{"formula": "Gd2TiO5", "sg": "Pnma", "case": "at 600 K", "xc": "r2SCAN", "median free path (heat carriers) [nm]": 33, "median speed (heat carriers) [km/s]": 2.9, "median lifetime (heat carriers) [ps]": 9.9}